First-principles data

crystal; space group; case; method; remark; result
gallium mononitride (GaN); -; interstitial Li atom (Li_i), defect charge +1, conc. 1E20 cm-3, temp. 300 K, relaxation-time approx., w/o free-carrier scattering; HSE06 (partly with r²SCAN force constants) + T-matrix and Boltzmann transport; "the same calculation in r2SCAN missed its lab check on dopants that give free carriers; the defect's scattering is probably a little low"; "phonon frequency (below which 50% of the heat is carried) 2.3 THz; phonon mean free path (below which 50% of the heat is carried) 880 nm"
3C-carborundum; -; substitutional Sc on the Si site (ScSi), defect charge -1, conc. 1E20 cm-3, temp. 300 K, relaxation-time approx., w/o free-carrier scattering; HSE06 (partly with r²SCAN force constants) + T-matrix and Boltzmann transport; "the same calculation in r2SCAN missed its lab check on dopants that give free carriers; the defect's scattering is probably a little low; may not be converged in the phonon mesh; from a small supercell, whose images affect the defect strongly"; "phonon frequency (below which 50% of the heat is carried) 2.8 THz; phonon mean free path (below which 50% of the heat is carried) 1100 nm"
IGZO (ZnInGaO4); #160; site disorder neglected, 300 K, relaxation-time approx.; PBEsol (partly with r²SCAN force constants) + Boltzmann transport (3- and 4-phonon and isotope scattering); the real, disordered material conducts heat much less well; "phonon frequency (below which 10% of the heat is carried) 0.45 THz; phonon frequency (below which 50% of the heat is carried) 1.7 THz; phonon frequency (below which 90% of the heat is carried) 4.8 THz"
C; Fd-3m; Pt on C's site, charge +2, no free-carrier scattering, 1e20 defects/cm³, 300 K, relaxation-time approximation; HSE06 (partly with r²SCAN force constants) + T-matrix and Boltzmann transport; "the same calculation in r2SCAN missed its lab check on dopants that give free carriers; from a small supercell, whose images affect the defect strongly"; "phonon frequency (below which 50% of the heat is carried) 13 THz; phonon mean free path (below which 50% of the heat is carried) 170 nm"
wurtzite AlN; P63mc; vacancy on Al's site, charge -3, no free-carrier scattering, 1e20 defects/cm³, 300 K, relaxation-time approximation; PBEsol (partly with r²SCAN force constants) + T-matrix and Boltzmann transport; "the same calculation in r2SCAN missed its lab check on dopants that give free carriers; the defect's scattering is probably a little low; a lower structure may have been missed; this charge state may not be the stable one; rough, as a distortion around the defect is nearly unstable"; "phonon frequency (below which 50% of the heat is carried) 3.4 THz; phonon mean free path (below which 50% of the heat is carried) 300 nm"
cubic boron monoarsenide; -; substitutional P on the B site (PB), defect charge +2, conc. 1E20 cm-3, temp. 300 K, relaxation-time approx., w/o free-carrier scattering; r²SCAN + T-matrix and Boltzmann transport; this method missed its lab check on dopants that give free carriers; "phonon frequency (below which 50% of the heat is carried) 4.8 THz; phonon mean free path (below which 50% of the heat is carried) 330 nm"
indium monophosphide (InP); -; substitutional B on the P site (BP), defect charge -2, conc. 1E20 cm-3, temp. 300 K, relaxation-time approx., w/o free-carrier scattering; PBEsol (partly with r²SCAN force constants) + T-matrix and Boltzmann transport; "the same calculation in r2SCAN missed its lab check on dopants that give free carriers; the defect's scattering is probably a little low"; "phonon frequency (below which 50% of the heat is carried) 1.2 THz; phonon mean free path (below which 50% of the heat is carried) 590 nm"
monoclinic gallium sesquioxide; -; substitutional Nb on the Ga site (NbGa), octahedral Ga site, +2 charge state, phonon-carrier scattering neglected, defect concentration 1×10²⁰ cm⁻³, 300 K, RTA; r²SCAN + T-matrix and Boltzmann transport; "this method missed its lab check on dopants that give free carriers; the defect's scattering is probably a little low"; "phonon frequency (below which 50% of the heat is carried) 2.0 THz; phonon mean free path (below which 50% of the heat is carried) 86 nm"
gallium monophosphide (GaP); -; vacancy on the P sublattice, defect charge +3, conc. 1E20 cm-3, temp. 300 K, relaxation-time approx., w/o free-carrier scattering; PBEsol (partly with r²SCAN force constants) + T-matrix and Boltzmann transport; "the same calculation in r2SCAN missed its lab check on dopants that give free carriers; the defect's scattering is probably a little low; a lower structure may have been missed; this charge state may not be the stable one"; "phonon frequency (below which 50% of the heat is carried) 1.2 THz; phonon mean free path (below which 50% of the heat is carried) 400 nm"
baddeleyite-type hafnium(IV) oxide; -; interstitial Li atom (Li_i), defect charge +1, conc. 1E20 cm-3, temp. 300 K, relaxation-time approx., w/o free-carrier scattering; PBEsol (partly with r²SCAN force constants) + T-matrix and Boltzmann transport; "the same calculation in r2SCAN missed its lab check on dopants that give free carriers; the defect's scattering is probably a little low; the host's anharmonic force constants fit less well than usual"; "phonon frequency (below which 50% of the heat is carried) 2.2 THz; phonon mean free path (below which 50% of the heat is carried) 43 nm"
elemental silicon (Si); -; interstitial vanadium atom, within the relaxation time approximation at 300 K, 1 × 10^20 defects per cm^3, each with charge +2 and 3 unpaired electrons, no scattering by free carriers; r²SCAN + T-matrix and Boltzmann transport; "this method missed its lab check on dopants that give free carriers; leaves out scattering by the defect's spin or reorientation"; "phonon frequency (below which 50% of the heat is carried) 1.7 THz; phonon mean free path (below which 50% of the heat is carried) 1100 nm"
β-trisilicon tetranitride; #176; substitutional Mg on the Si site (MgSi), defect charge -2, conc. 1E20 cm-3, temp. 300 K, relaxation-time approx., w/o free-carrier scattering; PBEsol (partly with r²SCAN force constants) + T-matrix and Boltzmann transport; "the same calculation in r2SCAN missed its lab check on dopants that give free carriers; the defect's scattering is probably a little low; this method makes the pure crystal's conductivity far too high"; "phonon frequency (below which 50% of the heat is carried) 3.4 THz; phonon mean free path (below which 50% of the heat is carried) 310 nm"
aluminium arsenide (AlAs); -; substitutional H on the As site (HAs), RTA at 300 K, 1×10²⁰ cm⁻³ defects in the +2 charge state, H displaced from the lattice site on relaxation, without phonon–carrier scattering; PBEsol (partly with r²SCAN force constants) + T-matrix and Boltzmann transport; "the same calculation in r2SCAN missed its lab check on dopants that give free carriers; the defect's scattering is probably a little low"; "phonon frequency (below which 50% of the heat is carried) 1.2 THz; phonon mean free path (below which 50% of the heat is carried) 280 nm"
zinc-blende GaAs; F-43m; B on As's site, charge -2, no free-carrier scattering, 1e20 defects/cm³, 300 K, relaxation-time approximation; r²SCAN + T-matrix and Boltzmann transport; "this method missed its lab check on dopants that give free carriers; the defect's scattering is probably a little low"; "phonon frequency (below which 50% of the heat is carried) 1.5 THz; phonon mean free path (below which 50% of the heat is carried) 270 nm"
cubic boron nitride; -; substitutional Mg on the B site (MgB), defect charge -1, conc. 1E20 cm-3, temp. 300 K, relaxation-time approx., w/o free-carrier scattering; PBEsol (partly with r²SCAN force constants) + T-matrix and Boltzmann transport; "the same calculation in r2SCAN missed its lab check on dopants that give free carriers; the defect's scattering is probably a little low"; "phonon frequency (below which 50% of the heat is carried) 6.4 THz; phonon mean free path (below which 50% of the heat is carried) 390 nm"
α-Al2O3; R-3c; interstitial Zn, charge +2, no free-carrier scattering, 1e20 defects/cm³, 300 K, relaxation-time approximation; HSE06 (partly with r²SCAN force constants) + T-matrix and Boltzmann transport; "the same calculation in r2SCAN missed its lab check on dopants that give free carriers; the defect's scattering is probably a little low"; "phonon frequency (below which 50% of the heat is carried) 3.9 THz; phonon mean free path (below which 50% of the heat is carried) 54 nm"
indium monoarsenide (InAs); -; substitutional O on the As site (OAs), defect charge +1, conc. 1E20 cm-3, temp. 300 K, relaxation-time approx., w/o free-carrier scattering; r²SCAN + T-matrix and Boltzmann transport; "this method missed its lab check on dopants that give free carriers; the defect's scattering is probably a little low; the host's gap nearly or wholly closes in this functional; rough, as an atom is too loosely held to be harmonic"; "phonon frequency (below which 50% of the heat is carried) 1.4 THz; phonon mean free path (below which 50% of the heat is carried) 51 nm"
bixbyite In2O3; Ia-3; C on O's site, charge +4, C relaxed off the site, like an interstitial beside a vacancy, no free-carrier scattering, 1e20 defects/cm³, 300 K, relaxation-time approximation; r²SCAN + T-matrix and Boltzmann transport; "this method missed its lab check on dopants that give free carriers; the defect's scattering is probably a little low; the change in the bonds probably reaches beyond the atoms calculated; rough, as an atom is too loosely held to be harmonic"; "phonon frequency (below which 50% of the heat is carried) 1.2 THz; phonon mean free path (below which 50% of the heat is carried) 160 nm"